| compound | system | method | remark | result |
|---|---|---|---|---|
| Mo(cyclo[C(CH2CH2)CHCHCHCH])(EtCp) adsorbed on Mo(110) | - | rev-vdW-DF2 | this method missed its lab check | formation energy relative to Mo(s), CH4(g) and H2(g) 10.41 eV |
| amorphous In-Ga-Zn-O (In:Ga:Zn = 2:1:1) | O atom (neighbours Ga at 1.86 Å (which has 4 O), Ga at 1.87 Å (4 O), In at 2.12 Å (6 O)), defect-free, quenched sample 2 | LAK ΔSCF on r²SCAN geometries | not checked against measurements; a learned potential made the glass | core-electron binding energy shift ΔCEBE of O 1s from the O mean in the defect-free film 0.40 eV |
| a-SiO2 with a free-OH surface coverage of 1.4 groups/nm² | etch step (*O)3Si(OH) + HF(g) → (*O)3SiF + H2O(g) (HF replacing OH), at the Si that starts bonded to O at 1.62, O at 1.64, O at 1.64 and O at 1.66 Å, whose 1.62 Å bond breaks, 1.45 nm² cell | RPBE//r²SCAN+rVV10 | not checked against measurements; one patch of a glass that a learned potential made; one site of one small amorphous model; other bonds change too; the surface is metastable, as it has a lower form | ΣE(isolated products) − ΣE(isolated reactants) -0.46 eV; reaction energy from separated reactants to adsorbed products -0.31 eV; desorption energy E_des of the volatile product -0.14 eV |
| splitting of chemisorbed COOH into adsorbed CO2 and a hydrogen adatom on Si-terminated NiSi2(111) | - | harmonic transition-state theory on optB88-vdW//rev-vdW-DF2 | the same calculation in rev-vdW-DF2 missed its lab check on barriers | log10 of the rate constant of the forward reaction in s⁻¹ at 200 °C 3.8; log10 of the rate constant of the forward reaction in s⁻¹ at 300 °C 5.2; log10 of the rate constant of the forward reaction in s⁻¹ at 400 °C 6.1; 300 °C reverse rate constant per site at unit coverages, log10(k/s⁻¹) 3.3 |
| reaction FeOF2(g) + e⁻ → FeF2⁺(g) + O(g) + 2e⁻ | - | ωB97M-V//ωB97X-D3(BJ) | not checked against measurements; the double hybrid and the other functionals disagree | E_th (thermochemical, 0 K) 12.81 eV |
| GeS2 in non-crystalline form | one H2 molecule | r²SCAN on r²SCAN+rVV10 geometries | not checked against measurements; a learned potential made the glass; in some cells the top is approximate, as no saddle converged, or one of the path's saddles is unconfirmed, so the barrier may be too low | energy barrier for permeation from the gas phase to the highest saddle point on the most favourable path through the glass, median across 5 simulation cells 0.28 eV; 5-cell median of the bottleneck energy on the easiest diffusion path through the glass, relative to the most stable site 0.29 eV |
| electron-induced cleavage of a free Si(CF3)F molecule into neutral SiF, the CF3⁺ fragment ion and 2 outgoing electrons | - | CCSD(T)//ωB97X-D3(BJ) | not checked against measurements | E_th (thermochemical, 0 K) 12.07 eV |
| wurtzite GaN with Be on 8.33% of the cation sites and Sn on 8.33% of the cation sites | stress-free, one quasi-random Ga40Be4Sn4N48 cell | r²SCAN+rVV10 | not checked against measurements | unit-cell dimension a 3.177 Å; c lattice parameter 5.167 Å |
| a 4-atom Pd cluster on Cu(100) | lowest flat-lying form | r²SCAN+rVV10 | - | shortest Pd-Pd distance in the cluster 2.69 Å; d_min(Cu_surf) 2.46 Å; net Bader charge of the cluster -0.87 e; Σm_Hirshfeld over the cluster atoms (spin only) 0.0 Bohr magnetons; E_adh, frozen free-cluster reference (positive = bound) 11.05 eV |
| gas-phase reaction MoO2Br2 + cyclo[OSiH2OSiH2] → MoO2(OSiH2OSiH2Br)Br | second reactant: a molecular model of a siloxane ring of two Si; surface modeled: silica | transition-state theory with Eckart tunneling on CCSD(T)//ωB97X-D3(BJ) | not checked against measurements; overstated, as the saddle lies below the reactants; its basis overbinds saddles with such heavy atoms, so the barrier is probably too low | log10(k_∞/cm³ molecule⁻¹ s⁻¹) at 100 °C -14.4; log10(k_∞/cm³ molecule⁻¹ s⁻¹) at 200 °C -14.5; log10(k_∞/cm³ molecule⁻¹ s⁻¹) at 300 °C -14.5; log10(k_∞/cm³ molecule⁻¹ s⁻¹) at 400 °C -14.5 |
| Al on Zn's site with added H near the interface of amorphous HfO2 on amorphous InGaZn4O7 | 2.3 Å into the amorphous InGaZn4O7 from interface 1 | r2SCAN | one site in one model; not checked against measurements | energy gain on capture of a free H atom (positive if bound), Fermi level at the a-InGaZn4O7 valence band maximum 4.14 eV; E_bind of H (isolated-atom reference, positive = stable against loss of the atom), E_F at mid-gap of amorphous InGaZn4O7 3.48 eV; E_b(H) at E_F = E_C of a-InGaZn4O7 (vs. free H atom, E_b > 0 means bound) 2.82 eV |
| amorphous In-Ga-Zn-O (In:Ga:Zn = 1:4:1) | O atom (bonded to 3 Ga; 3.79 Å from the defect) (the 3rd highest in shift of 3 such) at interstitial H (charge -1; as a hydroxyl; nearest metals Ga at 2.4 Å, In at 2.4 Å, Ga at 2.6 Å, Ga at 2.7 Å and Ga at 3.3 Å) | r2SCAN | not checked against measurements; a learned potential made the glass; metals trap two of the electrons, and in HSE06 such forms are almost never as stable as charge +1; includes a lasting rearrangement of the glass; without the cell's charged background, about 0.2 eV higher per unit of positive charge; with the core hole its sign may differ | initial-state O 1s core-level shift (CLS) from the mean O binding energy in the defect-free film -0.62 eV; O 1s binding energy shift in the initial-state approximation, relative to the same atom without the defect -1.04 eV |
| indium-doped Al0.83Sc0.17N, rocksalt phase, doping level 4.17% of cation sites | stress-free, one quasi-random Al38Sc8In2N48 cell | r2SCAN | not checked against measurements | unit-cell dimension a 4.164 Å |
| non-crystalline In-Ga oxide of metal composition In:Ga = 3:1 | O atom (bonded to 4 In; 3.38 Å from the defect) at an O vacancy holding two H (charge +2; as one H on metal and a hydroxyl; the missing O was bonded to 2 In and 2 Ga; nearest metals Ga at 2.0 Å, In at 2.2 Å, Ga at 2.2 Å, In at 2.7 Å and Ga at 3.4 Å) | LAK on r²SCAN geometries | such values missed their lab check; a learned potential made the glass | oxygen-17 quadrupolar coupling C_Q -1.53 MHz |
| reaction 6 RuSi(s) + Ru3(CO)12(g) → 6 SiO2(s) + 9 Ru(s) + 12 C(s) | - | optB88-vdW//rev-vdW-DF2 | this method missed its lab check, putting depositions too far uphill | electronic energy of reaction -29.48 eV; reaction Gibbs energy at 200 °C with all gaseous species at partial pressures of 1 bar -25.96 eV; reaction Gibbs energy at 300 °C with all gaseous species at partial pressures of 1 bar -25.29 eV; reaction Gibbs energy at 400 °C with all gaseous species at partial pressures of 1 bar -24.59 eV |
| H loss from N(CH3)2* to give CH3NCH2* and H* on the Si-terminated (111) facet of C54-type TiSi2 already carrying 8.8 Si adatoms per nm² | 1.36 nm² cell | rev-vdW-DF2 | not checked against measurements | reaction energy for separately adsorbed reactants and products 0.35 eV |
| clean m-HfO2(001) | etch step *OH + *OH → *O + H2O(g) (H2O forming from OH and a neighbouring OH; once the site has reacted with 2 HBr), 1.06 nm² cell | rev-vdW-DF2//r²SCAN+rVV10 | not checked against measurements; the initial surface may have a lower form; the product is barely a minimum; the surface is metastable, as it has a lower form | energy of reaction to the adsorbed products, desorption energy not included 1.28 eV |
| F-for-O substitution in the amorphous HfO2 layer of an Ru(0001)-electrode stack | 9.1 Å from the electrode's outer plane at interface 1, in the amorphous HfO2, at a site bonded to 3 Hf, 10.5×10¹³ per cm² | LAK | one site in one model | stable charge state for E_F at the electrode Fermi level 1 e; defect-induced gain in Bader electrons of the electrode 0.40; QTAIM atomic charge of F -0.81 e |
| Al in place of Ga with additional F near the interface of amorphous SiO2 atop amorphous InGaZnO4 in model 2 | 6.4 Å into the amorphous InGaZnO4 from interface 1 | HISS | one site in one model; includes a wider rearrangement of the stack; its depth differs with its charge; not checked against measurements | E_bind of F (isolated-atom reference, positive = stable against loss of the atom), E_F at mid-gap of amorphous InGaZnO4 2.41 eV |
| amorphous InGaZnO4 of low density (5.53 g/cm³) | Ga atom (bonded to 4 O; 3.00 Å from the defect) at interstitial H (charge +1; as a hydroxyl; nearest metals In at 2.6 Å, Zn at 2.7 Å, In at 2.8 Å, Ga at 3.0 Å and In at 3.1 Å) | LAK on r²SCAN geometries | such values missed their lab check; a learned potential made the glass | ⁷¹Ga quadrupole coupling C_Q (eQV_zz/h) -13.6 MHz |
| Hf(NH2)Cl3*-to-Hf(HCl)(NH)Cl2* step over the Hf/N-terminated HfN(100) facet | - | harmonic transition-state theory on RPBE//rev-vdW-DF2 | the program warned about an electronic state | log10 of the rate constant of the forward reaction in s⁻¹ at 200 °C -14.6; log10 of the rate constant of the forward reaction in s⁻¹ at 300 °C -9.5; log10 of the rate constant of the forward reaction in s⁻¹ at 400 °C -5.9; common logarithm of the rate constant of the back reaction in s⁻¹ at 300 °C 13.1 |
| c-boron nitride | point defect B_i, charge +2, spin 1/2, about C3v symmetry, nucleus: B with 4 N at 1.53 to 1.60 Å, 2.33 Å from the atom with the most spin, mean of 3 alike | HSE06 | this charge is never the stable one; in a test radical the isotropic part was over 25% off the all-electron value | principal ¹¹B hyperfine coupling constant of smallest magnitude 18.5 MHz; ¹¹B principal hyperfine component A_2 (intermediate in magnitude) 20.3 MHz; largest-magnitude principal value of the ¹¹B hyperfine tensor 27.0 MHz; core contribution to A_iso(¹¹B) -1.92 MHz |
| amorphous Al2O3 with 7.2 OH per nm² | reaction OH* + PhCOOH → C7H5O2* + H2O (PhCOOH = benzoic acid), 1.11 nm² cell, gas at 10 Pa | transition-state theory on rev-vdW-DF2//r²SCAN+rVV10 | this method missed its lab check on sticking probabilities; a lower path may exist; an unconfirmed saddle; includes a surface proton's move; one patch of a glass that a learned potential made; the slab has a lower form; with estimated vibrations | Arrhenius activation energy for reaction from the adsorbed state (250 °C) 0.48 eV; log10 of the first-order rate constant for reaction of the adsorbed species, in s⁻¹, at 250 °C 9.0 |
| 180° domain wall on the (11-20) plane in wurtzite Al0.917Sc0.042B0.042N | the armchair inversion boundary, one random arrangement of 240 sites | HSE06 on r²SCAN+rVV10 geometries | not checked against measurements | domain wall energy 272 mJ/m²; mean E_b for domain wall motion by one step, wall kept flat 272 mJ/m² |